{"formula": "NaC2O2", "sg": "P21/c, No. 14", "xc": "DFT (r2SCAN)", "net magnetization [μB per atom]": 0.00}
{"formula": "Li5MgSbTe2", "sg": "P-3m1, No. 164", "xc": "r2SCAN+rVV10", "net magnetization [μB per atom]": 0.00}
{"formula": "RuNb2O5", "sg": "C2/m", "xc": "DFT (r2SCAN)", "remark": "the magnetic order is undecided", "net magnetization [μB per atom]": 0.00}
{"formula": "Ba3Ca2O5", "sg": "P1, No. 1", "xc": "DFT (r2SCAN)", "net magnetization [μB per atom]": 0.00}
{"formula": "Al2HfN3", "sg": "P3m1, No. 156", "xc": "DFT (r2SCAN)", "remark": "the magnetic order is undecided", "net magnetization [μB per atom]": 0.01}
{"formula": "Pt3AgO", "sg": "P4/nmm, No. 129", "xc": "DFT (r2SCAN)", "net magnetization [μB per atom]": 0.00}
{"formula": "Fr2Te", "sg": "P63/mmc, No. 194", "xc": "r2SCAN+rVV10", "net magnetization [μB per atom]": 0.00}
{"formula": "Na2V6O15", "sg": "P21/m, No. 11", "xc": "r2SCAN+U", "net magnetization [μB per atom]": 0.03}
{"formula": "Ba2Zn3Se5", "sg": "Cmcm, No. 63", "xc": "DFT (r2SCAN)", "net magnetization [μB per atom]": 0.00}
{"formula": "BiScO2", "sg": "P-3", "xc": "r2SCAN+rVV10", "net magnetization [μB per atom]": 0.00}
{"formula": "BaTi2Bi2", "sg": "I4/mmm, No. 139", "xc": "DFT-PBEsol", "net magnetization [μB per atom]": 0.00}
{"formula": "WIr3Si4", "sg": "C2/m", "xc": "DFT (r2SCAN)", "net magnetization [μB per atom]": 0.00}
{"formula": "ScGaTe2Se", "sg": "P21/m", "xc": "r2SCAN+rVV10", "net magnetization [μB per atom]": 0.00}
{"formula": "Sr2AlS3", "sg": "Cm, No. 8", "xc": "DFT (r2SCAN)", "net magnetization [μB per atom]": 0.00}
{"formula": "Ti4CrGa14Ge", "sg": "I4/m, No. 87", "xc": "DFT-PBEsol", "remark": "the magnetic order is undecided", "net magnetization [μB per atom]": 0.06}
{"formula": "Li2Fe3Si3", "sg": "P4/nmm, No. 129", "xc": "DFT (r2SCAN)", "remark": "the magnetic order is undecided", "net magnetization [μB per atom]": 0.00}
{"formula": "MoCrGe4", "sg": "F222", "xc": "DFT-PBEsol", "net magnetization [μB per atom]": 0.00}
{"formula": "Be2Al2O5", "sg": "C2/c, No. 15", "xc": "DFT (r2SCAN)", "net magnetization [μB per atom]": 0.00}
{"formula": "V3As2Se3", "sg": "C2/m, No. 12", "xc": "r2SCAN+rVV10", "net magnetization [μB per atom]": 0.00}
{"formula": "FeNbO2F4", "sg": "Pc, No. 7", "xc": "r2SCAN+U+rVV10", "net magnetization [μB per atom]": 0.00}
{"formula": "Ba2Sb2Te5", "sg": "Pnma, No. 62", "xc": "DFT (r2SCAN)", "net magnetization [μB per atom]": 0.00}
{"formula": "Cr2WN3", "sg": "P63/mmc, No. 194", "xc": "DFT (r2SCAN)", "net magnetization [μB per atom]": 0.00}
{"formula": "Mg3InN3", "sg": "P42/nmc, No. 137", "xc": "DFT (r2SCAN)", "net magnetization [μB per atom]": 0.00}
{"formula": "sulfur(IV) oxide (SO2)", "sg": "Aea2, No. 41", "xc": "r2SCAN+U+rVV10", "net magnetization [μB per atom]": 0.00}